Ga2Si2O7 in No. 15, temperature: 450, grain: 33
functional: Boltzmann equation in r²SCAN
mean lattice thermal conductivity at 450 K by the Boltzmann equation in r2SCAN: 7.95 W/(m K)
mean width of the phonons, as a share of their frequency, at 450 K by the Boltzmann equation in r2SCAN: 2.01 %
share of the lattice thermal conductivity that is tunnelling between modes at 450 K by the Boltzmann equation in r2SCAN: 6.92 %
mean lattice thermal conductivity in grains of 33 nm at 450 K by the Boltzmann equation in r2SCAN: 3.49 W/(m K)

Sr4CaO5 in No. 87, temperature: 450
functional: Boltzmann equation in r²SCAN
mean lattice thermal conductivity at 450 K by the Boltzmann equation in r2SCAN: 4.20 W/(m K)
lattice thermal conductivity in its worst direction at 450 K by the Boltzmann equation in r2SCAN: 4.20 W/(m K)
ratio of the best direction's lattice thermal conductivity to the worst's at 450 K by the Boltzmann equation in r2SCAN: 1.01
mean width of the phonons, as a share of their frequency, at 450 K by the Boltzmann equation in r2SCAN: 6.74 %
share of the lattice thermal conductivity that is tunnelling between modes at 450 K by the Boltzmann equation in r2SCAN: 10.30 %